Computed values

Ta3C (R-3m, #166) by DFT (r2SCAN) => states at the Fermi level 0.44 per eV per atom
Zr2AsSe2 (R-3m, #166) by r2SCAN+rVV10 => states at the Fermi level 0.35 per eV per atom
La4IrPt (C2/m, #12) by DFT (r2SCAN) => states at the Fermi level 0.94 per eV per atom
LaInGa2 (P4/mmm, #123) by DFT (r2SCAN) => states at the Fermi level 0.47 per eV per atom
VNi4Pd3 (I4/mmm, #139) by DFT (r2SCAN) => states at the Fermi level 0.80 per eV per atom
InSb3 (Amm2, #38) by r2SCAN+rVV10 => states at the Fermi level 0.27 per eV per atom
CrZnAl2 (I-4m2) by DFT (r2SCAN) => states at the Fermi level 0.40 per eV per atom
Sr2Cr2O5N (P4/mmm, #123) by r2SCAN+U => states at the Fermi level 0.30 per eV per atom
TaNi3S4 (P-43m, #215) by DFT (r2SCAN) => states at the Fermi level 0.32 per eV per atom
CaPd3In2 (P6_3/mmc, #194) by DFT (r2SCAN) => states at the Fermi level 0.39 per eV per atom
Zr2Ni4ZnAl (P-3m1, #164) by DFT (r2SCAN) => states at the Fermi level 0.71 per eV per atom
Pd4PtSb2 (P4/mmm, #123) by DFT (r2SCAN) => states at the Fermi level 0.56 per eV per atom